Crystal  Symmetry  Case  Functional  Remark  Result
Pd3V  -  thin (111)-oriented layer, thickness ≈ 11 Å, Zn substituted for the outermost Pd  DFT (PBEsol)  -  work function 4.58 eV
rhombohedral Hg2NaRbBr6  R-3, no. 148  -  DFT (PBEsol)  -  calculated widest gap near the Fermi level 2.166 eV; calculated gap between filled and empty levels 2.166 eV
cubic Al2Ti6C (111) surface  Fm-3m, no. 225  9.4 Å slab  BEEF-vdW  -  calculated band gap 0.00 eV
triclinic Cd4AtCl7  P1, no. 1  -  DFT (PBEsol)  -  volume 33.6 Å³ per atom
Sc3Co2Ga  P4/mmm  neutral Sc-on-Ga antisite, 24-atom cell, from the pure elements  SevenNet-0 (machine-learned potential)  -  formation energy 0.85 eV
monoclinic Sn3Si3N8  C2, no. 5  point defect Al_Si (site 2 of 2), 1 in every 6 substituted  DFT (PBEsol)  -  calculated widest gap near the Fermi level 1.253 eV; calculated gap between filled and empty levels 0.000 eV
orthorhombic CoErSi2  Cmcm, no. 63  -  r2SCAN meta-GGA  -  volume 15.8 Å³ per atom
ScCuSnS3  P21/m  Cd substituting for Cu, 1 in 6  DFT (PBEsol)  -  substitution energy 1.31 eV
cubic Ni4RhTa  F-43m, no. 216  -  MACE-MPA-0 (machine-learned potential)  -  volume 12.4 Å³ per atom
trigonal In3Se2S  P3m1, no. 156  point defect I_Se (site 1 of 4), 1 in every 12 substituted  r2SCAN+D3(BJ)  -  lattice constant a 4.007 Å; lattice constant c 25.05 Å; mean distance from the doped site to its 3 nearest neighbours 2.997 Å; change in volume per atom 2.123 %
monoclinic AlBiTe3 (110) surface  P2_1/m, no. 11  11.1 Å slab  HISS+SOC  -  calculated band gap 1.16 eV
monoclinic In3Ag2Au3  C2/m, no. 12  point defect Pb_In (next to 4 Ag and 6 Au), 1 in every 9 substituted  optB88-vdW  -  density of states within about 0.4 eV of the Fermi level 0.306 states/eV per atom
trigonal MnSrTeO6  P312, no. 149  point defect Va_O^{×}, 27-atom host supercell  TASK  -  net spin moment of the cell 9 μB; largest spin moment on one atom 3.272 μB
Ga2BiSbO8  Cmmm  neutral Ga vacancy, 48-atom cell  r2SCAN meta-GGA  doubtful: the result may have an error that comes from the set-up or the analysis  calculated widest gap near the Fermi level 0.261 eV
monoclinic Ni2WTiSi2 (010) surface  P2_1/m, no. 11  7.2 Å slab  HSE06 hybrid DFT  -  calculated band gap 0.00 eV
tetragonal Zn4CdSe4Te (100) surface  I-4m2, no. 119  8.2 Å slab  r2SCAN meta-GGA  -  electron affinity 3.75 eV